Simulation summary

| Formula | Space group | Theory | Remark | Result | observed |
|---|---|---|---|---|---|
| Ge1 Li2 Te4 Zn1 | I-4 | DFT (r2SCAN) | - | volume 30 Å³ per atom | - |
| Al2 In1 P2 Sb1 | P3m1 | PET-MAD-S 1.6 (machine-learned potential) | - | volume 25 Å³ per atom | - |
| Au1 Lu1 O2 | R-3m | MACE-MPA-0 (machine-learned potential) | - | volume 16 Å³ per atom | - |
| Si11 Sn1 | P-4m2 | GFN1-xTB (tight binding) | - | volume 23 Å³ per atom | - |
| K2V2Br5Cl | Amm2 | HISS | not the ground state | calculated bandgap energy 4.4 eV | - |
| F8 Mg1 Y2 | C2/m | DFT (r2SCAN) | - | volume 13 Å³ per atom | - |
| C1 N3 V2 W2 | Cmmm | DFT (PBEsol) | - | formation enthalpy -0.5 eV atom⁻¹ | - |
| SrZrO3 | P21/m | DFT (PBEsol) | - | ε(0) 8 | SrZrO3 (Pnma): static permittivity = 30 (ceramic, at 7 GHz) |